First-principles data

Task: estimate the r2SCAN+rVV10 result for the Nb_Ge defect in orthorhombic copper germanate (on 1 of 6 sublattice sites) (remark: not the ground state).
Answer: unit-cell edge length a 7.891 angstrom, length of lattice vector b 3.006 angstrom, c lattice constant 4.930 angstrom, mean dopant–neighbour distance over the 4 closest atoms 1.862 angstrom and ΔV/V (per-atom volumes) 0.392 %

Q: What does DFT (r2SCAN) give for Mo substituting for In in rock-salt InAs (Fm-3m) (1 in 16)?
A: The unit-cell edge length a is 5.678 angstrom, the mean dopant–neighbour distance over the 6 closest atoms is 2.598 angstrom and the ΔV/V (per-atom volumes) is -0.312 %.

Q: What does rVV10 give for ScSb3Se6 (P1)?
A: The unit-cell edge length a is 4.063 angstrom, the length of lattice vector b is 4.064 angstrom and the c lattice constant is 19.27 angstrom.

Q: What does DFT (r2SCAN) give for Na substituting for Mg in MgV2O4 (I41/amd) (1 in 4) (remark: not the ground state)?
A: The unit-cell edge length a is 5.958 angstrom, the c lattice constant is 8.419 angstrom, the mean dopant–neighbour distance over the 4 closest atoms is 2.113 angstrom and the ΔV/V (per-atom volumes) is 1.192 %.

Task: estimate the r2SCAN+D3(BJ) result for the Bi_S defect (site 5 of 7) in W2Ta2S7Te (P3m1) (on 1 of 21 sublattice sites).
Answer: unit-cell edge length a 3.270 angstrom, c lattice constant 25.46 angstrom, mean dopant–neighbour distance over the 3 closest atoms 3.104 angstrom and ΔV/V (per-atom volumes) 0.443 %

Task: estimate the DFT (r2SCAN) result for HgZn4S2Te3 (R3m).
Answer: unit-cell edge length a 4.178 angstrom and c lattice constant 51.74 angstrom

Q: What does DFT (r2SCAN) give for F substituting for N (next to 3 Mo and 3 Ru) in TiMo2RuN4 (P-3m1) (1 in 16)?
A: The unit-cell edge length a is 2.872 angstrom, the c lattice constant is 11.28 angstrom, the mean dopant–neighbour distance over the 6 closest atoms is 2.335 angstrom and the ΔV/V (per-atom volumes) is 2.142 %.

Q: What does hybrid DFT (HSE06) give for InZnRbAs2 (C2/m)?
A: The unit-cell edge length a is 13.87 angstrom, the length of lattice vector b is 4.314 angstrom, the c lattice constant is 10.01 angstrom, the ρ is 4.659 g cm⁻³, the mean NN distance is 2.766 angstrom and the ∠(a, c) of the conventional cell is 98.44 degrees.